Relaxed structures from a DFT study of these cases:
- a 2-atom Mn cluster on α-cristobalite SiO2(101) with 4.9 F per nm²
- a single Mn adatom on α-cristobalite SiO2(101) with 4.9 F per nm²
- a 3-atom Mn cluster on α-cristobalite SiO2(101) with 4.9 F per nm²
- a 4-atom Mn cluster on α-cristobalite SiO2(101) with 4.9 F per nm²
- a 5-atom Mn cluster on α-cristobalite SiO2(101) with 4.9 F per nm²
- a 6-atom Mn cluster on α-cristobalite SiO2(101) with 4.9 F per nm²

They can include metastable forms and reference structures, such as a clean host or a free molecule. Learned potentials proposed many of the starting structures, and made any amorphous part.

A slab (F8H8Mn5O56Si32, net moment 5 μB), relaxed in r2SCAN+rVV10 with the first 40 atoms held:
109
Lattice="12.8567 0 0 -2.0524 12.6918 0 0 0 26.7" pbc="T T F"
H 7.08 2.814 2
H 3.353 5.987 2
H -0.375 9.16 2
H 8.755 12.333 2
H 1.73 0.184 2.474
H 10.859 3.357 2.474
H 7.132 6.53 2.474
H 3.405 9.703 2.474
O 5.86 1.102 3.332
O 2.133 4.275 3.332
O 11.262 7.448 3.332
O 7.535 10.621 3.332
Si 6.589 2.542 3.355
Si 2.862 5.715 3.355
Si -0.866 8.888 3.355
Si 8.264 12.061 3.355
Si 2.254 0.294 3.843
O 9.267 0.518 3.774
Si 11.383 3.467 3.843
O 5.539 3.691 3.774
Si 7.656 6.64 3.843
O 1.812 6.864 3.774
Si 3.929 9.813 3.843
O 10.941 10.037 3.774
O 0 2.816 3.898
O 9.129 5.989 3.898
O 5.402 9.162 3.898
O 1.675 12.335 3.898
Si 5.232 0.017 4.345
O 2.383 1.84 4.29
Si 1.505 3.19 4.345
O 11.512 5.013 4.29
Si 10.634 6.363 4.345
O 7.785 8.186 4.29
Si 6.907 9.536 4.345
O 4.058 11.359 4.29
O 7.806 2.578 4.414
O 4.078 5.75 4.414
O 0.351 8.923 4.414
O 9.48 12.096 4.414
Si 9.103 1.717 4.842
Si 5.373 4.893 4.843
Si 1.645 8.06 4.848
Si 10.781 11.241 4.84
O 10.405 2.673 4.869
O 6.679 5.846 4.867
O 2.953 9.016 4.865
O -0.773 12.194 4.866
O 5.279 0.657 5.828
O 1.548 3.839 5.822
O 10.674 6.969 5.842
O 6.945 10.163 5.839
O 8.907 1.079 6.312
O 5.15 4.307 6.329
O 1.419 7.462 6.325
O 10.591 10.669 6.338
Si 4.733 0.372 7.316
Si 0.998 3.657 7.33
O 5.67 8.438 7.324
Si 6.381 9.884 7.322
O 1.951 11.626 7.305
O 0.218 2.226 7.351
Si 10.209 6.76 7.375
O 9.361 5.379 7.46
O 3.679 1.514 7.736
O 9.159 7.964 7.717
O 5.325 11.024 7.741
Si 9.516 1.255 7.797
O 7.28 3.817 7.797
Si 5.8 4.446 7.801
O 0.064 4.862 7.759
O 3.528 6.957 7.835
Si 2.033 7.606 7.809
Si -1.631 10.881 7.81
O 11.007 0.638 7.887
O -0.182 10.191 7.909
O 9.617 2.808 8.186
O 2.221 9.175 8.189
O -1.475 12.443 8.189
Si 12.506 1.064 8.289
Si 8.771 4.161 8.313
O 5.924 5.994 8.253
Si 5.023 7.323 8.288
Si 1.347 10.512 8.299
O 5.95 0.42 8.377
O 2.253 3.605 8.362
O 11.418 6.875 8.422
O 7.592 9.943 8.401
Si 8.955 9.174 8.738
O 8.563 0.46 8.825
Si 3.531 2.732 8.782
O 4.859 3.641 8.834
O 10.21 10.166 8.846
Si 5.185 12.242 8.794
O 1.137 6.859 8.908
Si -0.371 5.761 9.125
F 11.11 4.567 9.372
F 12.54 1.577 9.791
F 5.019 7.888 9.761
F 1.419 11.072 9.768
F 8.599 4.534 9.86
F 3.29 2.154 10.225
F 8.822 8.569 10.224
F 4.973 11.667 10.237
Mn 1.879 6.003 10.656
Mn 10.579 7.508 11.268
Mn 0.398 3.894 11.425
Mn 10.506 4.844 11.377
Mn -0.27 6.228 11.93

A slab (F8H8Mn5O56Si32, net moment 5 μB), relaxed in r2SCAN+rVV10 with the first 40 atoms held:
109
Lattice="12.8567 0 0 -2.0524 12.6918 0 0 0 26.7" pbc="T T F"
H 7.08 2.814 2
H 3.353 5.987 2
H -0.375 9.16 2
H 8.755 12.333 2
H 1.73 0.184 2.474
H 10.859 3.357 2.474
H 7.132 6.53 2.474
H 3.405 9.703 2.474
O 5.86 1.102 3.332
O 2.133 4.275 3.332
O 11.262 7.448 3.332
O 7.535 10.621 3.332
Si 6.589 2.542 3.355
Si 2.862 5.715 3.355
Si -0.866 8.888 3.355
Si 8.264 12.061 3.355
Si 2.254 0.294 3.843
O 9.267 0.518 3.774
Si 11.383 3.467 3.843
O 5.539 3.691 3.774
Si 7.656 6.64 3.843
O 1.812 6.864 3.774
Si 3.929 9.813 3.843
O 10.941 10.037 3.774
O 0 2.816 3.898
O 9.129 5.989 3.898
O 5.402 9.162 3.898
O 1.675 12.335 3.898
Si 5.232 0.017 4.345
O 2.383 1.84 4.29
Si 1.505 3.19 4.345
O 11.512 5.013 4.29
Si 10.634 6.363 4.345
O 7.785 8.186 4.29
Si 6.907 9.536 4.345
O 4.058 11.359 4.29
O 7.806 2.578 4.414
O 4.078 5.75 4.414
O 0.351 8.923 4.414
O 9.48 12.096 4.414
Si 9.103 1.718 4.846
Si 5.373 4.893 4.842
Si 1.646 8.061 4.848
Si 10.779 11.238 4.846
O 10.409 2.671 4.869
O 6.68 5.845 4.868
O 2.952 9.019 4.866
O -0.774 12.194 4.867
O 5.258 0.66 5.833
O 1.559 3.833 5.819
O 10.678 6.977 5.84
O 6.945 10.167 5.834
O 8.903 1.116 6.33
O 5.151 4.301 6.328
O 1.434 7.463 6.328
O 10.586 10.656 6.339
Si 4.75 0.357 7.332
Si 1.021 3.615 7.32
O 5.695 8.43 7.326
Si 6.417 9.874 7.329
O 1.967 11.613 7.321
O 0.298 2.165 7.369
O 9.446 5.316 7.432
Si 10.21 6.743 7.371
O 7.315 3.807 7.747
O 0.032 4.791 7.722
O 9.145 7.91 7.744
O 11.024 0.644 7.846
Si 9.534 1.268 7.812
O 3.688 1.48 7.812
Si 5.842 4.443 7.783
O 3.553 6.95 7.827
Si 2.067 7.602 7.805
Si -1.64 10.823 7.819
O 5.349 11.008 7.754
O -0.171 10.158 7.877
O 5.951 5.986 8.244
O 2.238 9.165 8.211
O -1.482 12.384 8.219
Si 12.522 1.02 8.296
O 9.642 2.807 8.263
O 2.297 3.638 8.327
Si 8.785 4.165 8.33
Si 5.049 7.316 8.29
Si 1.344 10.493 8.296
O 5.983 0.412 8.371
O 11.439 6.844 8.402
O 7.636 9.937 8.383
O 8.592 0.447 8.833
Si 3.563 2.766 8.763
O 4.912 3.626 8.829
Si 8.955 9.106 8.801
Si 5.216 12.23 8.797
O 1.133 6.85 8.879
O 10.235 10.082 8.857
Si -0.347 5.746 9.025
F 11.211 4.609 9.559
F 12.518 1.541 9.791
F 8.573 4.636 9.819
F 5.035 7.873 9.763
F 1.385 11.051 9.77
F 8.742 8.529 10.246
F 4.983 11.673 10.246
F 3.276 2.293 10.268
Mn 1.4 6.105 10.785
Mn -0.642 4.397 11.37
Mn 2.053 3.742 11.815
Mn 0.813 5.798 13.305
Mn 0.141 3.251 13.632

A slab (F8H8Mn5O56Si32, net moment 5 μB), relaxed in r2SCAN+rVV10 with the first 40 atoms held:
109
Lattice="12.8567 0 0 -2.0524 12.6918 0 0 0 26.7" pbc="T T F"
H 7.08 2.814 2
H 3.353 5.987 2
H -0.375 9.16 2
H 8.755 12.333 2
H 1.73 0.184 2.474
H 10.859 3.357 2.474
H 7.132 6.53 2.474
H 3.405 9.703 2.474
O 5.86 1.102 3.332
O 2.133 4.275 3.332
O 11.262 7.448 3.332
O 7.535 10.621 3.332
Si 6.589 2.542 3.355
Si 2.862 5.715 3.355
Si -0.866 8.888 3.355
Si 8.264 12.061 3.355
Si 2.254 0.294 3.843
O 9.267 0.518 3.774
Si 11.383 3.467 3.843
O 5.539 3.691 3.774
Si 7.656 6.64 3.843
O 1.812 6.864 3.774
Si 3.929 9.813 3.843
O 10.941 10.037 3.774
O 0 2.816 3.898
O 9.129 5.989 3.898
O 5.402 9.162 3.898
O 1.675 12.335 3.898
Si 5.232 0.017 4.345
O 2.383 1.84 4.29
Si 1.505 3.19 4.345
O 11.512 5.013 4.29
Si 10.634 6.363 4.345
O 7.785 8.186 4.29
Si 6.907 9.536 4.345
O 4.058 11.359 4.29
O 7.806 2.578 4.414
O 4.078 5.75 4.414
O 0.351 8.923 4.414
O 9.48 12.096 4.414
Si 9.103 1.718 4.847
Si 5.374 4.892 4.844
Si 1.647 8.063 4.845
Si 10.779 11.238 4.846
O 10.409 2.671 4.87
O 6.68 5.846 4.87
O 2.953 9.019 4.868
O -0.773 12.194 4.869
O 5.265 0.665 5.831
O 1.558 3.83 5.822
O 10.679 6.974 5.842
O 6.943 10.164 5.836
O 8.9 1.112 6.33
O 5.149 4.302 6.331
O 1.435 7.462 6.324
O 10.585 10.653 6.338
Si 4.742 0.365 7.325
Si 1.015 3.628 7.325
O 5.679 8.432 7.329
Si 6.407 9.874 7.329
O 1.948 11.626 7.305
O 0.274 2.186 7.383
O 9.438 5.317 7.433
Si 10.205 6.742 7.374
O 0.047 4.824 7.722
O 9.142 7.914 7.739
O 5.338 11.009 7.748
Si 9.524 1.266 7.815
O 3.682 1.493 7.794
O 7.31 3.808 7.757
Si 5.836 4.443 7.789
O 3.538 6.952 7.85
Si 2.06 7.619 7.801
Si -1.646 10.83 7.82
O 11.015 0.641 7.854
O -0.178 10.16 7.889
O 5.941 5.988 8.25
O 2.244 9.183 8.195
O -1.485 12.394 8.208
Si 12.512 1.025 8.3
O 9.632 2.805 8.264
O 2.287 3.64 8.338
Si 8.783 4.167 8.338
Si 5.04 7.317 8.296
Si 1.341 10.506 8.289
O 5.966 0.41 8.376
O 11.425 6.845 8.414
O 7.623 9.934 8.388
O 8.579 0.446 8.833
Si 3.556 2.767 8.763
O 4.903 3.63 8.834
Si 8.948 9.108 8.799
Si 5.203 12.228 8.796
O 1.108 6.895 8.88
O 10.223 10.093 8.857
Si -0.311 5.792 9.024
F 11.206 4.563 9.566
F 12.515 1.528 9.802
F 8.568 4.643 9.825
F 5.036 7.873 9.774
F 1.396 11.063 9.764
F 8.741 8.528 10.244
F 4.972 11.663 10.243
F 3.269 2.268 10.259
Mn 1.517 6.244 10.846
Mn -0.511 4.471 11.24
Mn 1.973 3.662 11.824
Mn 3.161 5.843 12.866
Mn 0.572 5.554 13.38

A slab (F8H8Mn5O56Si32, net moment 5 μB), relaxed in r2SCAN+rVV10 with the first 40 atoms held:
109
Lattice="12.8567 0 0 -2.0524 12.6918 0 0 0 26.7" pbc="T T F"
H 7.08 2.814 2
H 3.353 5.987 2
H -0.375 9.16 2
H 8.755 12.333 2
H 1.73 0.184 2.474
H 10.859 3.357 2.474
H 7.132 6.53 2.474
H 3.405 9.703 2.474
O 5.86 1.102 3.332
O 2.133 4.275 3.332
O 11.262 7.448 3.332
O 7.535 10.621 3.332
Si 6.589 2.542 3.355
Si 2.862 5.715 3.355
Si -0.866 8.888 3.355
Si 8.264 12.061 3.355
Si 2.254 0.294 3.843
O 9.267 0.518 3.774
Si 11.383 3.467 3.843
O 5.539 3.691 3.774
Si 7.656 6.64 3.843
O 1.812 6.864 3.774
Si 3.929 9.813 3.843
O 10.941 10.037 3.774
O 0 2.816 3.898
O 9.129 5.989 3.898
O 5.402 9.162 3.898
O 1.675 12.335 3.898
Si 5.232 0.017 4.345
O 2.383 1.84 4.29
Si 1.505 3.19 4.345
O 11.512 5.013 4.29
Si 10.634 6.363 4.345
O 7.785 8.186 4.29
Si 6.907 9.536 4.345
O 4.058 11.359 4.29
O 7.806 2.578 4.414
O 4.078 5.75 4.414
O 0.351 8.923 4.414
O 9.48 12.096 4.414
Si 9.103 1.719 4.845
Si 5.374 4.893 4.841
Si 1.647 8.064 4.842
Si 10.779 11.239 4.844
O 10.408 2.671 4.865
O 6.678 5.845 4.865
O 2.951 9.02 4.863
O -0.774 12.194 4.864
O 5.262 0.66 5.831
O 1.556 3.823 5.823
O 10.675 6.969 5.843
O 6.942 10.162 5.834
O 8.901 1.116 6.327
O 5.149 4.307 6.328
O 1.439 7.467 6.322
O 10.588 10.657 6.336
Si 4.734 0.368 7.324
Si 1.01 3.626 7.324
O 5.667 8.44 7.325
Si 6.402 9.877 7.325
O 1.929 11.636 7.308
O 0.26 2.19 7.384
O 9.425 5.325 7.44
Si 10.198 6.744 7.373
O 0.043 4.824 7.716
O 9.142 7.921 7.734
O 5.339 11.016 7.741
Si 9.515 1.274 7.814
O 3.684 1.505 7.788
O 7.299 3.816 7.767
Si 5.826 4.451 7.788
Si 2.055 7.63 7.8
Si -1.655 10.837 7.82
O 11.004 0.649 7.864
O 3.533 6.965 7.862
O -0.189 10.169 7.904
O 5.933 5.996 8.244
O 2.231 9.193 8.192
O -1.498 12.4 8.207
Si 12.501 1.03 8.303
O 9.619 2.811 8.262
O 2.274 3.635 8.344
Si 8.772 4.173 8.342
Si 5.037 7.326 8.296
Si 1.33 10.515 8.293
O 5.955 0.401 8.376
O 11.418 6.846 8.414
O 7.613 9.929 8.387
O 8.565 0.456 8.828
Si 3.55 2.77 8.766
O 4.887 3.646 8.832
Si 8.943 9.112 8.794
Si 5.197 12.23 8.791
O 1.104 6.906 8.878
O 10.209 10.104 8.852
Si -0.31 5.797 9.012
F 11.201 4.556 9.553
F 12.512 1.532 9.803
F 8.565 4.643 9.829
F 5.045 7.88 9.772
F 1.397 11.066 9.768
F 8.741 8.529 10.237
F 4.974 11.66 10.235
F 3.273 2.263 10.255
Mn 1.525 6.256 10.834
Mn -0.54 4.51 11.23
Mn 1.899 3.672 11.865
Mn 3.107 5.854 12.875
Mn 0.503 5.614 13.36

A slab (F8H8Mn5O56Si32, net moment 5 μB), relaxed in r2SCAN+rVV10 with the first 40 atoms held:
109
Lattice="12.8567 0 0 -2.0524 12.6918 0 0 0 26.7" pbc="T T F"
H 7.08 2.814 2
H 3.353 5.987 2
H -0.375 9.16 2
H 8.755 12.333 2
H 1.73 0.184 2.474
H 10.859 3.357 2.474
H 7.132 6.53 2.474
H 3.405 9.703 2.474
O 5.86 1.102 3.332
O 2.133 4.275 3.332
O 11.262 7.448 3.332
O 7.535 10.621 3.332
Si 6.589 2.542 3.355
Si 2.862 5.715 3.355
Si -0.866 8.888 3.355
Si 8.264 12.061 3.355
Si 2.254 0.294 3.843
O 9.267 0.518 3.774
Si 11.383 3.467 3.843
O 5.539 3.691 3.774
Si 7.656 6.64 3.843
O 1.812 6.864 3.774
Si 3.929 9.813 3.843
O 10.941 10.037 3.774
O 0 2.816 3.898
O 9.129 5.989 3.898
O 5.402 9.162 3.898
O 1.675 12.335 3.898
Si 5.232 0.017 4.345
O 2.383 1.84 4.29
Si 1.505 3.19 4.345
O 11.512 5.013 4.29
Si 10.634 6.363 4.345
O 7.785 8.186 4.29
Si 6.907 9.536 4.345
O 4.058 11.359 4.29
O 7.806 2.578 4.414
O 4.078 5.75 4.414
O 0.351 8.923 4.414
O 9.48 12.096 4.414
Si 9.104 1.717 4.842
Si 5.374 4.893 4.842
Si 1.646 8.061 4.848
Si 10.781 11.24 4.842
O 10.405 2.674 4.868
O 6.679 5.846 4.867
O 2.953 9.018 4.864
O -0.773 12.194 4.865
O 5.278 0.655 5.829
O 1.536 3.835 5.826
O 10.665 6.975 5.837
O 6.95 10.169 5.836
O 8.913 1.08 6.312
O 5.154 4.306 6.328
O 1.429 7.46 6.324
O 10.593 10.665 6.339
Si 4.728 0.379 7.318
Si 0.992 3.661 7.34
O 5.68 8.452 7.326
Si 6.39 9.898 7.321
O 1.939 11.637 7.314
O 0.233 2.222 7.38
Si 10.199 6.772 7.368
O 9.354 5.391 7.466
O 3.68 1.533 7.727
O 9.149 7.975 7.71
O 5.334 11.042 7.734
Si 9.523 1.264 7.796
O 7.287 3.812 7.794
Si 5.811 4.45 7.797
O 0.046 4.855 7.775
O 3.548 6.963 7.83
Si 2.05 7.606 7.805
Si -1.629 10.873 7.812
O 11.01 0.64 7.892
O -0.181 10.182 7.911
O 9.633 2.82 8.174
O 5.943 6 8.24
O 2.228 9.177 8.18
O -1.472 12.435 8.189
Si 12.511 1.055 8.305
Si 8.775 4.165 8.315
Si 5.042 7.329 8.284
Si 1.347 10.509 8.3
O 5.944 0.425 8.38
O 2.261 3.636 8.363
O 11.423 6.892 8.394
O 7.597 9.959 8.403
Si 8.954 9.176 8.743
O 8.558 0.484 8.825
Si 3.535 2.748 8.776
O 4.863 3.656 8.835
Si 5.187 12.256 8.791
O 1.17 6.836 8.899
O 10.212 10.162 8.853
Si -0.401 5.776 9.123
F 11.094 4.602 9.377
F 12.54 1.545 9.812
F 5.041 7.882 9.762
F 1.421 11.057 9.773
F 8.6 4.52 9.864
F 3.292 2.165 10.216
F 8.805 8.565 10.222
F 4.98 11.675 10.232
Mn 1.927 5.802 10.524
Mn 10.578 4.81 11.406
Mn 10.488 7.465 11.412
Mn 0.414 3.843 11.725
Mn -0.221 6.263 11.757

A slab (F8H8Mn5O56Si32, net moment 5 μB), relaxed in r2SCAN+rVV10 with the first 40 atoms held:
109
Lattice="12.8567 0 0 -2.0524 12.6918 0 0 0 26.7" pbc="T T F"
H 7.08 2.814 2
H 3.353 5.987 2
H -0.375 9.16 2
H 8.755 12.333 2
H 1.73 0.184 2.474
H 10.859 3.357 2.474
H 7.132 6.53 2.474
H 3.405 9.703 2.474
O 5.86 1.102 3.332
O 2.133 4.275 3.332
O 11.262 7.448 3.332
O 7.535 10.621 3.332
Si 6.589 2.542 3.355
Si 2.862 5.715 3.355
Si -0.866 8.888 3.355
Si 8.264 12.061 3.355
Si 2.254 0.294 3.843
O 9.267 0.518 3.774
Si 11.383 3.467 3.843
O 5.539 3.691 3.774
Si 7.656 6.64 3.843
O 1.812 6.864 3.774
Si 3.929 9.813 3.843
O 10.941 10.037 3.774
O 0 2.816 3.898
O 9.129 5.989 3.898
O 5.402 9.162 3.898
O 1.675 12.335 3.898
Si 5.232 0.017 4.345
O 2.383 1.84 4.29
Si 1.505 3.19 4.345
O 11.512 5.013 4.29
Si 10.634 6.363 4.345
O 7.785 8.186 4.29
Si 6.907 9.536 4.345
O 4.058 11.359 4.29
O 7.806 2.578 4.414
O 4.078 5.75 4.414
O 0.351 8.923 4.414
O 9.48 12.096 4.414
Si 9.104 1.719 4.846
Si 5.374 4.893 4.841
Si 1.647 8.062 4.846
Si 10.779 11.238 4.845
O 10.409 2.671 4.867
O 6.679 5.845 4.867
O 2.952 9.019 4.865
O -0.774 12.193 4.866
O 5.258 0.657 5.834
O 1.56 3.83 5.821
O 10.674 6.973 5.841
O 6.946 10.168 5.833
O 8.901 1.118 6.329
O 5.148 4.303 6.326
O 1.439 7.465 6.327
O 10.585 10.653 6.336
Si 4.743 0.35 7.329
Si 1.015 3.601 7.319
O 5.692 8.422 7.306
Si 6.412 9.866 7.323
O 1.954 11.609 7.312
O 0.294 2.15 7.354
O 9.442 5.305 7.432
Si 10.203 6.733 7.37
O 7.306 3.803 7.75
O 0.018 4.771 7.723
O 9.138 7.897 7.747
O 11.016 0.641 7.849
Si 9.525 1.264 7.814
O 3.685 1.476 7.807
Si 5.834 4.442 7.782
O 3.551 6.954 7.841
Si 2.066 7.604 7.806
Si -1.648 10.818 7.819
O 5.342 10.996 7.752
O -0.18 10.152 7.885
O 5.946 5.984 8.245
O 2.229 9.165 8.218
O -1.492 12.376 8.223
Si 12.515 1.014 8.292
O 9.629 2.8 8.274
O 2.281 3.622 8.339
Si 8.776 4.16 8.334
Si 5.052 7.318 8.286
Si 1.336 10.495 8.295
O 5.971 0.395 8.374
O 11.432 6.833 8.401
O 7.626 9.922 8.384
O 8.582 0.438 8.827
Si 3.557 2.757 8.765
O 4.898 3.629 8.824
Si 8.947 9.096 8.8
Si 5.209 12.218 8.795
O 1.129 6.843 8.871
O 10.225 10.074 8.852
Si -0.345 5.743 9.015
F 11.189 4.61 9.585
F 12.521 1.545 9.781
F 8.559 4.641 9.818
F 5.056 7.891 9.753
F 1.382 11.06 9.766
F 8.74 8.522 10.246
F 4.982 11.66 10.244
F 3.286 2.277 10.268
Mn 1.411 6.087 10.768
Mn -0.598 4.487 11.34
Mn 2.046 3.797 11.794
Mn 0.877 5.755 13.24
Mn 0.09 3.205 13.553

A slab (F8H8Mn5O56Si32, net moment 5 μB), relaxed in r2SCAN+rVV10 with the first 40 atoms held:
109
Lattice="12.8567 0 0 -2.0524 12.6918 0 0 0 26.7" pbc="T T F"
H 7.08 2.814 2
H 3.353 5.987 2
H -0.375 9.16 2
H 8.755 12.333 2
H 1.73 0.184 2.474
H 10.859 3.357 2.474
H 7.132 6.53 2.474
H 3.405 9.703 2.474
O 5.86 1.102 3.332
O 2.133 4.275 3.332
O 11.262 7.448 3.332
O 7.535 10.621 3.332
Si 6.589 2.542 3.355
Si 2.862 5.715 3.355
Si -0.866 8.888 3.355
Si 8.264 12.061 3.355
Si 2.254 0.294 3.843
O 9.267 0.518 3.774
Si 11.383 3.467 3.843
O 5.539 3.691 3.774
Si 7.656 6.64 3.843
O 1.812 6.864 3.774
Si 3.929 9.813 3.843
O 10.941 10.037 3.774
O 0 2.816 3.898
O 9.129 5.989 3.898
O 5.402 9.162 3.898
O 1.675 12.335 3.898
Si 5.232 0.017 4.345
O 2.383 1.84 4.29
Si 1.505 3.19 4.345
O 11.512 5.013 4.29
Si 10.634 6.363 4.345
O 7.785 8.186 4.29
Si 6.907 9.536 4.345
O 4.058 11.359 4.29
O 7.806 2.578 4.414
O 4.078 5.75 4.414
O 0.351 8.923 4.414
O 9.48 12.096 4.414
Si 9.104 1.719 4.847
Si 5.373 4.893 4.841
Si 1.647 8.063 4.846
Si 10.779 11.238 4.845
O 10.409 2.671 4.867
O 6.679 5.844 4.868
O 2.952 9.02 4.864
O -0.774 12.194 4.866
O 5.26 0.663 5.832
O 1.558 3.832 5.819
O 10.675 6.97 5.842
O 6.941 10.158 5.837
O 8.908 1.121 6.333
O 5.144 4.303 6.327
O 1.438 7.47 6.327
O 10.584 10.652 6.335
Si 4.737 0.342 7.321
O 0.279 2.155 7.349
Si 1.004 3.605 7.313
O 5.681 8.409 7.317
Si 6.405 9.853 7.327
O 1.942 11.606 7.282
O 9.44 5.3 7.426
Si 10.205 6.727 7.372
O 0.018 4.781 7.719
O 9.137 7.892 7.744
Si 9.52 1.267 7.823
O 3.671 1.459 7.808
O 7.303 3.805 7.751
Si 5.827 4.433 7.785
Si 2.052 7.621 7.811
Si -1.653 10.817 7.82
O 5.337 10.986 7.753
O 11.011 0.644 7.876
O 3.53 6.957 7.855
O -0.185 10.152 7.891
O 2.236 9.181 8.215
O -1.495 12.378 8.218
Si 12.516 1.018 8.296
O 9.622 2.802 8.288
O 2.276 3.614 8.329
Si 8.772 4.164 8.335
O 5.92 5.97 8.266
Si 5.033 7.31 8.298
Si 1.332 10.503 8.286
O 5.957 0.378 8.375
O 11.424 6.821 8.409
O 7.618 9.909 8.389
O 8.568 0.437 8.825
Si 3.55 2.747 8.752
O 4.903 3.594 8.82
Si 8.945 9.088 8.8
Si 5.2 12.208 8.795
O 1.078 6.901 8.867
O 10.216 10.076 8.85
Si -0.323 5.751 9.021
F 11.195 4.63 9.62
F 1.389 11.091 9.748
F 12.554 1.549 9.786
F 8.552 4.654 9.816
F 5.056 7.889 9.766
F 8.742 8.512 10.246
F 4.978 11.651 10.244
F 3.235 2.274 10.259
Mn 1.365 6.242 10.791
Mn 1.9 3.823 11.416
Mn -0.592 4.628 11.363
Mn 3.446 5.809 12.244
Mn 0.925 5.618 13.271

A slab (F8H8Mn5O56Si32, net moment 5 μB), relaxed in r2SCAN+rVV10 with the first 40 atoms held:
109
Lattice="12.8567 0 0 -2.0524 12.6918 0 0 0 26.7" pbc="T T F"
H 7.08 2.814 2
H 3.353 5.987 2
H -0.375 9.16 2
H 8.755 12.333 2
H 1.73 0.184 2.474
H 10.859 3.357 2.474
H 7.132 6.53 2.474
H 3.405 9.703 2.474
O 5.86 1.102 3.332
O 2.133 4.275 3.332
O 11.262 7.448 3.332
O 7.535 10.621 3.332
Si 6.589 2.542 3.355
Si 2.862 5.715 3.355
Si -0.866 8.888 3.355
Si 8.264 12.061 3.355
Si 2.254 0.294 3.843
O 9.267 0.518 3.774
Si 11.383 3.467 3.843
O 5.539 3.691 3.774
Si 7.656 6.64 3.843
O 1.812 6.864 3.774
Si 3.929 9.813 3.843
O 10.941 10.037 3.774
O 0 2.816 3.898
O 9.129 5.989 3.898
O 5.402 9.162 3.898
O 1.675 12.335 3.898
Si 5.232 0.017 4.345
O 2.383 1.84 4.29
Si 1.505 3.19 4.345
O 11.512 5.013 4.29
Si 10.634 6.363 4.345
O 7.785 8.186 4.29
Si 6.907 9.536 4.345
O 4.058 11.359 4.29
O 7.806 2.578 4.414
O 4.078 5.75 4.414
O 0.351 8.923 4.414
O 9.48 12.096 4.414
Si 9.102 1.721 4.842
Si 5.375 4.889 4.849
Si 1.65 8.063 4.841
Si 10.78 11.239 4.843
O 10.409 2.671 4.867
O 6.679 5.848 4.862
O 2.951 9.022 4.867
O -0.774 12.192 4.867
O 5.251 0.646 5.834
O 1.542 3.819 5.829
O 10.668 6.993 5.834
O 6.942 10.17 5.832
O 8.888 1.127 6.326
O 5.177 4.292 6.327
O 1.447 7.459 6.323
O 10.591 10.647 6.334
Si 4.704 0.434 7.34
Si 1.049 3.565 7.344
O 9.395 5.274 7.326
Si 10.129 6.711 7.327
O 5.652 8.454 7.311
Si 6.391 9.887 7.321
O 0.277 2.133 7.36
O 1.916 11.672 7.366
O -0.028 4.714 7.729
O 9.082 7.865 7.746
O 5.345 11.04 7.741
O 10.993 0.624 7.832
Si 9.513 1.278 7.806
O 3.683 1.584 7.768
Si 5.782 4.434 7.821
Si 2.079 7.611 7.801
Si -1.666 10.797 7.826
O 7.268 3.784 7.857
O 3.547 6.955 7.867
O -0.188 10.15 7.912
O 9.664 2.824 8.241
O 5.961 6.001 8.205
O 2.231 9.178 8.183
O -1.527 12.353 8.249
Si 12.49 0.994 8.271
Si 8.763 4.158 8.3
Si 5.057 7.321 8.29
Si 1.334 10.499 8.275
O 5.951 0.43 8.373
O 2.25 3.629 8.393
O 11.348 6.758 8.384
O 7.609 9.924 8.38
O 8.56 0.484 8.831
Si -0.198 5.913 8.79
O 1.093 6.875 8.837
Si 8.91 9.074 8.799
O 10.213 10.02 8.836
Si 5.186 12.258 8.787
O 4.827 3.693 8.859
Si 3.503 2.712 8.995
F 12.436 1.531 9.779
F 8.792 4.716 9.771
F 5.081 7.885 9.759
F 1.403 10.973 9.805
F -0.402 5.326 10.231
F 8.703 8.501 10.242
F 4.961 11.683 10.23
Mn 3.135 1.897 11.321
Mn 0.559 11.882 11.783
Mn 0.565 0.967 11.898
F 3.791 2.54 13.07
Mn -1.064 11.935 13.797
Mn 2.667 1.17 13.9
